Computed values

Formula  Space group  Functional  Result
Ba5Ti4TaO15  Cmmm  r2SCAN+U  magnetic moment 0.04 Bohr magnetons per atom
HfZrAgAu  P4mm  r²SCAN  bulk elastic modulus 133 GPa